Computed values

Within G0W0@ωB97X-D3(BJ)//ωB97X-D3(BJ), gaseous AlMe2I (name: iododimethylaluminium) is found to have a BE of occupied level 1 (levels counted from the highest, degeneracies grouped) of 9.6 eV.
gaseous Te(OEt)2 (name: diethoxotellurium) was studied in G0W0@ωB97X-D3(BJ)//ωB97X-D3(BJ), where its BE of occupied level 1 (levels counted from the highest, degeneracies grouped) equals 8.1 eV.